When an In atom (bonded to 5 O and 1 H; to 6 O without the defect; 1.86 Å from the defect) at interstitial H (charge -1; as H on metal; nearest metals Zn at 1.8 Å, In at 1.9 Å, In at 2.8 Å, Ga at 2.8 Å and In at 3.1 Å) in amorphous InGaZnO4 of low density (5.24 g/cm³) is calculated with r²SCAN (remark: not checked against measurements; a learned potential made the glass; usually not the lowest form at this charge; without the cell's charged background, about 0.2 eV higher per unit of positive charge; with the core hole its sign may differ), the In 1s binding energy shift in the initial-state approximation, relative to the In mean in the pristine film is -0.25 eV and the In 1s binding energy shift without final-state effects, relative to the same atom in the absence of the defect is -0.29 eV.